formula	space group	system	functional	remark	result
hexagonal MoP	P$\bar{6}$m2	vacancy-assisted Fe migration, on the P sublattice, in a pair with one P vacancy	RPBE on r2SCAN geometries	not checked against measurements; an upper bound; activation energies built on it missed their lab check	migration barrier within the (001) plane 1.71 eV; E$_{m}$ (3D), upper bound 3.23 eV; E$_{saddle}$,max (solute hops) − E$_{min}$ (solute–vacancy pair) 0.66 eV
gaseous CrOF4	-	name: tetrafluorooxochromium	binary-encounter-Bethe (BEB) theory on G0W0 levels//ωB97X-D3(BJ)	not checked against measurements	15 eV total electron ionisation (EI) cross-section 0.0251 Å²; 20 eV total electron ionisation (EI) cross-section 1.26 Å²; 30 eV total electron ionisation (EI) cross-section 4.06 Å²; 50 eV total electron ionisation (EI) cross-section 7.16 Å²; 70 eV total electron ionisation (EI) cross-section 8.54 Å²; 100 eV total electron ionisation (EI) cross-section 9.26 Å²
orthorhombic HfO$_{2}$	Pca2$_{1}$	polar orthorhombic phase (b < c < a), resolved shear on (110) in [001], other stresses zero	RPBE	-	shear force per unit deformed area at 1.4% shear strain 1.02 GPa; shear force per unit deformed area at 2.4% shear strain 1.76 GPa; shear force per unit deformed area at 3% shear strain 2.10 GPa; shear force per unit deformed area at 3.5% shear strain 2.41 GPa; shear force per unit deformed area at 4.4% shear strain 2.59 GPa
AbbA CbA-stacked ZrSSe/GaSe heterobilayer with ZrSSe on top (S-Zr-Se from the bottom)	-	stacking written from the bottom layer up, anion sites capitalized, lattice mismatch fully accommodated by strain	HSE06-D3(BJ) on r2SCAN+rVV10 geometries	not checked against measurements; sensitive to the layer spacing, which this method didn't relax	E − E(AbbA BaC) -20.00 meV per unit cell
polar Pca2_1 Hf$_{0.5}$Zr$_{0.5}$O$_{2}$(001) slab between the Ta faces of two TaN(111) electrodes shorted together	-	t = 8 cation planes, cation-ordered alloy, rock-salt TaN strained to lattice-match the film, sharp single-domain model, P measured from the cubic fluorite phase, 1/2 O vacancies per outermost cation at the top interface, P directed away from the top interface	PBEsol on r2SCAN+rVV10 geometries	not checked against measurements; an electrode reconstructed; an electrode reconstructed in the reference capacitor; includes any change in the interface's reconstruction	relative formation energy ΔE$_{f}$ (stoichiometric interface as zero, O$_{2}$ reservoir at 0 K, uncorrected) 4.88 eV per O removed
diamond(111), with one H on each top C atom, after adsorbing 13.7 H per nm²	-	removal of one surface atom as CH4(g), surface area of 0.88 nm² per cell	r2SCAN+rVV10	not checked against measurements; a rebuilt layer, which a real surface needn't reach; an upper bound	lowest removal energy found among the sites, with any ligands supplied by the surface 4.08 eV
Rh(CH$_{2}$CHCH$_{2}$)(CO)$_{2}$ adsorbed on Rh(211) with a precoverage of 7.5 CO nm⁻²	-	in-plane cell area 1.07 nm²	rev-vdW-DF2	this method missed its lab check on clean surfaces; the layer rearranges into a higher form than its reference, and a lower one may exist	adsorption energy E$_{ads}$ (negative = bound) -2.68 eV
silicon (100) surface in the 2×1 reconstruction with one hydrogen atom at each end of every dimer	-	etch step (*Si)2(*SiH)Si• + Br2(g) → (*Si)2(*SiH)SiBr + Br(g) (the dangling bond taking Br from Br2), simulation cell of 1.18 nm²	rev-vdW-DF2//r2SCAN+rVV10	r2SCAN+rVV10 missed its lab check on barriers; no saddle was found; semilocal DFT tends to lower or remove radicals' barriers	overall E$_{a}$ (max. rise from any state to a later one, incl. desorption) 0.71 eV